DFT results

Task: estimate the DFT (r2SCAN) result for a (20-21)-oriented surface of Zr4AlN2 (zirconium aluminum nitride) (space group P63/mmc, hexagonal).
Answer: work function 3.60 eV

Task: estimate the DFT (r2SCAN) result for a (111)-oriented surface of GdNiSi2 (gadolinium nickel silicide) (space group Cmcm, orthorhombic).
Answer: work function 4.14 eV

Task: estimate the DFT (r2SCAN) result for a (116)-oriented surface of Pd7InGe2 (palladium indium germanide) (space group I4/mmm, tetragonal).
Answer: work function 4.70 eV

Q: What does DFT (r2SCAN) give for a (301)-oriented surface of NaPt4Ga2 intermetallic (space group P42/mnm, tetragonal)?
A: The work function is 4.16 eV.

Q: What does r2SCAN+rVV10 give for the (001) surface of La4Mg (space group I4/mmm)?
A: The work function is 2.84 eV.

Q: What does DFT (r2SCAN) give for a (10-11)-oriented surface of Y3Cu2Al7 intermetallic (space group R-3m, rhombohedral)?
A: The work function is 3.28 eV.

Q: What does r2SCAN+rVV10 give for the (001) surface of PrCuGe2 (space group Cmcm)?
A: The work function is 3.91 eV.

Task: estimate the DFT (r2SCAN) result for a (13-40)-oriented surface of TlNi3S3 (thallium nickel sulfide) (space group P63/m, hexagonal) (no spin).
Answer: work function 4.28 eV

Task: estimate the DFT-PBEsol result for a (113)-oriented surface of Ti2Ge3Si (space group Pmma, orthorhombic).
Answer: work function 4.46 eV

Q: What does DFT (r2SCAN) give for a (131)-oriented surface of Y5HfN6 (yttrium hafnium nitride) (space group C2/m, monoclinic)?
A: The work function is 1.82 eV.

Q: What does DFT (r2SCAN) give for the (221) surface of Sc2MgGe2 (space group P4/mbm)?
A: The work function is 3.95 eV.

Task: estimate the DFT (r2SCAN) result for a (001)-oriented surface of Li2Au4In3 intermetallic (space group C2/m, monoclinic).
Answer: work function 4.29 eV

Q: What does DFT (r2SCAN) give for a (100)-oriented surface of BaPd3Bi2 intermetallic (space group C2/m, monoclinic)?
A: The work function is 3.87 eV.

Q: What does DFT (r2SCAN) give for the (221) surface of Nb (space group Pm-3n)?
A: The work function is 3.73 eV.
Measurements on Nb (Im-3m) find a work function of 4 eV (W0 in W = W0 + alpha T, extrapolated to 0 K, thermionic emission).

Task: estimate the DFT (r2SCAN) result for the (013) surface of TaFeAs (space group Pnma).
Answer: work function 4.20 eV

Q: What does DFT (r2SCAN) give for a (010)-oriented surface of MgWB (magnesium tungsten boride) (space group Cmcm, orthorhombic)?
A: The work function is 2.60 eV.